Calculated properties

WSeTe [P63mc], sheet, 1 layer by PET-OMAD-S+D3(BJ) (machine-learned potential) => energy of cleavage 1.0 J/m2